{"compound": "Y2AlN3", "space_group": "#71", "system": "ε_biax = +1.6% in the (010) plane", "method": "GGA-PBEsol", "strain energy [meV per atom]": 7.272, "average of the two in-plane principal stresses (tension taken as positive) [GPa]": 5.598}
{"compound": "AlIn3P2AsSb", "space_group": "#1", "system": "uniaxial strain ε = +2% along [010]", "method": "MACE-MPA-0+D3(BJ) (machine-learned potential)", "strain energy [meV per atom]": 1.477, "uniaxial stress (+ tensile, − compressive) [GPa]": 0.901}
{"compound": "In3Al2AsSb4", "space_group": "#160", "system": "ε_biax = -1% in the (10-10) plane", "method": "SevenNet-0 (machine-learned potential)", "strain energy [meV per atom]": 1.257, "average of the two in-plane principal stresses (tension taken as positive) [GPa]": -0.622}
{"compound": "InGaS2", "space_group": "Pmn21", "system": "-1.6% uniaxial strain along [010]", "method": "GGA-PBEsol", "remark": "doubtful: it relaxed to a cell whose proportions differ from the given one's by over 8%", "strain energy [meV per atom]": 1.793, "uniaxial stress (+ tensile, − compressive) [GPa]": -1.691}
{"compound": "CaBi", "space_group": "P63/mmc", "system": "-1.6% biaxial strain in the (0001) plane", "method": "r2SCAN+SOC", "remark": "doubtful", "strain energy [meV per atom]": 4.546}
{"compound": "HfSi5C6", "space_group": "R3", "system": "+3% biaxial strain in the (0001) plane", "method": "GGA-PBEsol", "strain energy [meV per atom]": 29.04, "average of the two in-plane principal stresses (tension taken as positive) [GPa]": 13.44}
{"compound": "InGa2AlAs4", "space_group": "#25", "system": "ε_biax = +0.8% in the (100) plane", "method": "SOGGA", "strain energy [meV per atom]": 1.244, "average of the two in-plane principal stresses (tension taken as positive) [GPa]": 1.104}
{"compound": "chalcostibite CuSbS2", "space_group": "#62", "system": "uniaxial strain ε = -0.8% along [010]", "method": "r²SCAN", "strain energy [meV per atom]": 0.352, "uniaxial stress (+ tensile, − compressive) [GPa]": -0.673}